Simulation summary

Calculations on the Ru(0001) surface with a (2×2) quarter-monolayer oxygen overlayer at hcp sites and 15.9 subsequently adsorbed fluorine atoms per nm² (lateral cell area of 1.01 nm²) with r2SCAN+rVV10 (remark: a rebuilt layer, which a real surface needn't reach) yield a mean Bader charge before the modification (surface Ru bonded to 1 F of the added atoms) of 0.20 e, a mean Bader charge after the modification (surface Ru bonded to 1 F of the added atoms) of 0.49 e, a mean length of the intact back bonds to O, Ru before the modification (surface Ru bonded to 1 F of the added atoms) of 2.605 Å and a mean length of the intact back bonds to O, Ru after the modification (surface Ru bonded to 1 F of the added atoms) of 2.600 Å.

Calculations on the gas-phase reaction Fe(CO)4(N2) → Fe(CO)4 + N2 with a collision-limit estimate on CCSD(T)//PBE0-D3(BJ) (remark: not checked against measurements; a ground state's spin is unsure; the program warned about an electronic state; a large T1 diagnostic) yield a log10 of an upper bound on the high-pressure rate constant in s⁻¹ (200 °C) of 9.7, a log10 of an upper bound on the high-pressure rate constant in s⁻¹ (300 °C) of 11.2 and a log10 of an upper bound on the high-pressure rate constant in s⁻¹ (400 °C) of 12.3.

With rev-vdW-DF2, we obtain for the O adatom on freestanding 1L-WSe2 (2H, biaxial strain ε = +4%) (remark: the same atoms are lower as another defect; not checked against measurements) a binding energy of the free neutral atom to the sheet (positive if bound) of 2.82 eV.

With r2SCAN, we obtain for an O atom (bonded to 1 In, 1 Ga and 2 Zn; 3.49 Å from the defect) at interstitial H (charge +1; as a hydroxyl; nearest metals Zn at 2.5 Å, In at 2.6 Å, Ga at 2.7 Å, In at 2.8 Å and Zn at 2.9 Å) in a-InGaZnO (In:Ga:Zn = 1:1:4) (remark: not checked against measurements; a learned potential made the glass; without the cell's charged background, about 0.2 eV higher per unit of positive charge; with the core hole its sign may differ) an initial-state O 1s binding-energy shift (relative to its element's mean in the defect-free film) of 0.06 eV and an initial-state O 1s binding-energy shift (relative to the same atom without the defect) of 0.08 eV.

Calculations on an O atom (neighbours Zn at 1.88 Å (which has 4 O), Zn at 2.02 Å (5 O), Zn at 2.06 Å (4 O), In at 2.32 Å (4 O); 3.4 Å from the defect) at an O vacancy (charge 0; the missing O was bonded to 1 In and 3 Zn; nearest metals Zn at 1.7 Å, In at 1.9 Å, Zn at 1.9 Å, Zn at 2.2 Å and Zn at 3.0 Å) in indium zinc oxide (amorphous, 1 In per 3 Zn) (spectral broadening 1 eV, measured ZnO peak used as the energy calibration standard) with r2SCAN with half a core hole (remark: not checked against measurements; a learned potential made the glass; it may ionize in a larger cell) yield a peak cross-section of the O K-edge absorption (1st of 3 peaks) of 0.91 Mb, a peak cross-section of the O K-edge absorption (2nd of 3 peaks) of 0.95 Mb and a peak cross-section of the O K-edge absorption (3rd of 3 peaks) of 0.76 Mb.

With PBEsol ΔSCF on r2SCAN+rVV10 geometries, we obtain for an N atom (bonded to 2 C and Zr) of intact adsorbed Zr(NMe2)4 on pristine molybdenum (110) substrate (0.89 nm⁻² coverage) (remark: its lab check passed, but had no case like this; the hole is probably overscreened in this small cell; a charge-transfer final state, so the main line may lie higher) a core-level N 1s binding energy (from the Fermi level, calibrated to one measured line) of 398.33 eV.

Calculations on carbon at the silicon position in dizirconium silicide (Zr2Si) in I4/mcm, tetragonal with r2SCAN yield a relaxation volume (192-site supercell) of -10.9 Å³, a distance from the defect atom to the nearest Si atom of 2.19 Å and a displacement of the C defect atom from the center of its site of 0.44 Å.

With DD-PBE0 on HSE06 geometries, we obtain for iron at the titanium position in anatase titania in I41/amd, tetragonal (charge +1, spin 3/2, about D2d symmetry, nucleus: Ti with 6 O at 1.91 to 2.01 Å, 3.8 Å from the atom with the most spin, mean of 4 alike) (remark: a lower, rearranged state exists) a net spin on the atom (in its Voronoi cell) of 0.003 electrons.

Calculations on an F atom (in BF2; bonded to B; one of 2 alike) of reacted BF3 (split into BF2 (on Si) and F (on Si)) on p(2×2) asymmetric-dimer reconstruction of clean Si(100) (0.85 nm⁻² coverage) with PBEsol ΔSCF on r2SCAN+rVV10 geometries (remark: not checked against measurements; other products may be lower) yield a core-level F 1s binding-energy shift (relative to F bonded to B in gaseous BF3) of -2.95 eV.

With transition-state theory on optB88-vdW//r2SCAN+rVV10, we obtain for the reaction [C4H9O3P]H* + HfCp(NMe2)3 → [C4H9O3P]Hf(C5H5)(NMe2)2* + HNMe2 (HfCp(NMe2)3 = (cyclopentadienyl)tris(dimethylamido)hafnium) at a full inhibitor layer of butylphosphonic acid (bound by BuPO3H2 + OH* → PC4H10O3* + H2O; 3.4 per nm²) on a-SiO2 (4.1 OH/nm²) (10 Pa gas pressure, 1.45 nm² cell) (remark: not checked against measurements; from a constrained structure, not a true saddle; one patch of a glass that a learned potential made; the slab has a lower form; the top may be a constrained point on the way into the layer; with estimated vibrations) a log10 of the net rate per site in s⁻¹, ignoring competing reactions (150 °C) of 0.9, a log10 of the net rate per site in s⁻¹, ignoring competing reactions (250 °C) of -0.3 and a log10 of the net rate per site in s⁻¹, ignoring competing reactions (350 °C) of -1.0.

With HSE06 ΔSCF on r2SCAN geometries, we obtain for an O atom (of a hydroxyl; neighbours Ga at 2.01 Å (which has 5 O), Zn at 2.01 Å (4 O), Zn at 2.10 Å (5 O); H at 0.971 Å; 0.97 Å from the defect) at interstitial H (charge +1; as a hydroxyl; nearest metals Ga at 2.4 Å, Zn at 2.4 Å, Zn at 2.5 Å, Zn at 2.8 Å and Ga at 2.9 Å) in non-crystalline InGaZnO4 (remark: a learned potential made the glass; without the cell's charged background, about 0.2 eV higher per unit of positive charge) a core-level O 1s binding-energy shift (relative to its element's mean in the defect-free film) of 1.49 eV.

Calculations on CCN* dissociation to C2* + N* at the (111) surface of rhodium with harmonic transition-state theory on r2SCAN+rVV10//rev-vdW-DF2 (remark: the same calculation in rev-vdW-DF2 missed its lab check on barriers; the slab's lower magnetic state isn't used) yield a log10 of the forward rate constant in s⁻¹ (200 °C) of -8.4, a log10 of the forward rate constant in s⁻¹ (300 °C) of -4.8, a log10 of the forward rate constant in s⁻¹ (400 °C) of -2.3 and a log10 of the backward rate constant in s⁻¹ (300 °C, per site at unit coverages) of -4.6.

Calculations on a substrate-free HfO2 film 3 cation layers thick, cut parallel to the (111) plane of the cubic Fm-3m crystal (clean surface, symmetry-constrained) with r2SCAN+rVV10 (remark: the same calculation in HSE06 missed its lab check; keeps its phase only while its symmetry is held; the k-mesh can miss a band edge) yield an ionisation energy (from the bulk band edge, mean of both faces) of 7.14 eV.

Calculations on the reaction SiBr3* → SiBr2* + Br* on Si-terminated TiSi(210) (axes b < c < a) with rev-vdW-DF2 (remark: not checked against measurements) yield a reaction energy (each species adsorbed separately) of -0.23 eV.

Calculations on a two-atom system of uncharged Pd and Cs in free space (lowest potential curve found, separated-atom asymptote set to zero) with scalar-relativistic Hartree-Fock (remark: not checked against measurements) yield an interaction energy (0.8 Å apart) of 710.9 eV, an interaction energy (0.9 Å apart) of 455.6 eV, an interaction energy (1 Å apart) of 287.9 eV, an interaction energy (1.1 Å apart) of 181.5 eV, an interaction energy (1.2 Å apart) of 115.1 eV and an interaction energy (1.3 Å apart) of 73.66 eV.

With HSE06, we obtain for W_Hf defect in a free-standing 1T-HfS2 monolayer (remark: not checked against measurements) a formation energy when neutral (from bcc W and hcp Hf) of 4.49 eV.

Calculations on a C atom (bonded to H, C and N, and to Ta of the surface; one of 2 alike) of intact adsorbed pyridine on distorted form of the adsorbate-free c-TaN(100) surface (0.65 nm⁻² coverage) with r2SCAN ΔSCF on r2SCAN+rVV10 geometries (remark: not checked against measurements; the thin slab distorts; the surface is metastable, as it has a lower form; the slab is probably too thin, so it may be 0.4 eV off) yield a core-level C 1s binding-energy shift (relative to C bonded to H, N and C in gaseous pyridine, after adding the adsorbate-free surface's work function) of -2.70 eV, an initial-state part of the C 1s shift (relative to C bonded to H, N and C in gaseous pyridine, after adding the adsorbate-free surface's work function) of 0.10 eV and a final-state (screening) part of the C 1s shift (relative to C bonded to H, N and C in gaseous pyridine, after adding the adsorbate-free surface's work function) of -2.80 eV.

Calculations on a Ga atom (bonded to 5 O; 3.20 Å from the defect) at interstitial H (charge -1; as H on metal; nearest metals Ga at 1.5 Å, Ga at 1.8 Å, Ga at 3.0 Å, Ga at 3.1 Å and Ga at 3.2 Å) in amorphous Ga-Zn oxide (Ga:Zn = 5:1) with r2SCAN (remark: such values missed their lab check; a learned potential made the glass; usually not the lowest form at this charge) yield a quadrupole coupling C_Q of ⁷¹Ga of 16.4 MHz and a field-gradient asymmetry η of 0.40.

With RPBE, we obtain for W on Ti's site in alpha-Ti in P63/mmc (remark: the same calculation in PBEsol missed its lab check) a relaxation volume of -2.4 Å³, a slope of the formation energy with tensile biaxial strain in the (001) plane of 30 meV/%, a slope of the formation energy with tensile strain under uniaxial stress along [100] (minimum over orientations) of -16 meV/% and a slope of the formation energy with tensile strain under uniaxial stress along [100] (maximum over orientations) of 22 meV/%.

With PBEsol on HSE06 geometries, we obtain for silicon at the indium position neighboring an oxygen interstitial in bixbyite indium sesquioxide in Ia-3, cubic (charge +2, spin 1/2, on the In site with 6 O at a mean 2.19 Å, about C1 symmetry, nucleus: O with 1 O at 1.32 Å and 3 In at 2.21 to 2.49 Å, 1.32 Å from the atom with the most spin) an isotropic ¹⁷O hyperfine coupling a of -14.1 MHz, an axial ¹⁷O hyperfine coupling b (A∥ = a + 2b) of -51.2 MHz, a quadrupole coupling eQVzz/h of ¹⁷O of -13.9 MHz and a net spin on the atom (in its Voronoi cell) of 0.296 electrons.

With LDA, we obtain for Be-Ge co-doped wurtzite AlN with 25% Be and 25% Ge on the cation sites (no applied stress, one SQS realization with cell contents Al24Be12Ge12N48, uniformly poled (one domain)) (remark: the same calculation in r2SCAN+rVV10 missed its lab check) a piezoelectric constant d33 of 3.6 pm/V, a piezoelectric constant d31 of -1.6 pm/V, a piezoelectric constant d15 of -2.4 pm/V and a piezoelectric constant d33,f of a clamped film (along c) of 2.84 pm/V.

With r2SCAN + defect scattering theory, we obtain for Li on Al's site in Al3Li in Pm-3m (remark: not checked against measurements) a residual resistivity in the dilute limit of 3.09 μΩ cm per at.%.

With rev-vdW-DF2, we obtain for Cu(dmap)2 adsorbed on Al-terminated θ-CuAl2(001) precovered with 5.5 CH3 per nm² (1.83 nm² cell, dmap: 1-dimethylamino-2-propoxide) (remark: the surface itself rearranges; the layer rearranges into a higher form than its reference, and a lower one may exist) a net Bader charge on the adsorbate of -2.19 e, a work function change on adsorption of -0.96 eV and a highest harmonic wavenumber of the adsorbate of 3061 cm-1.

With B2GP-PLYP-D3(BJ)//ωB97X-D3(BJ), we obtain for the gas-phase dissociative electron attachment e⁻ + SnMe3(OSiH3) → SnMe2(OSiH3)⁻ + CH3 (remark: not checked against measurements) a thermochemical threshold energy at 0 K of 0.71 eV.